Computed values

With r²SCAN, we obtain for Ni3CuAl2 (P4/mmm) a V/N of 11.4 Å³ per atom. With r²SCAN, we obtain for PdLa4PSeS (P2/m, monoclinic) a V/N of 27.6 Å³ per atom. Calculations on Al5AuRu4 (P4/mmm, tetragonal) with PET-OMat-S (machine-learned potential) yield a V/N of 14.1 Å³ per atom. With rVV10, we obtain for LuSbI6 (C2) a V/N of 41.5 Å³ per atom. With MACE-MPA-0 (machine-learned potential), we obtain for Sc2S3 (Fddd) a V/N of 21.4 Å³ per atom. With GGA-PBEsol, we obtain for CuRe2Co3Si3 (Amm2) a V/N of 11.9 Å³ per atom. Calculations on ZnCd4S5 (R3m, rhombohedral) with PET-OMat-S+D3(BJ) (machine-learned potential) yield a V/N of 24.0 Å³ per atom. With BEEF-vdW, we obtain for Al2CoRh (P4/mmm, tetragonal) a V/N of 12.7 Å³ per atom.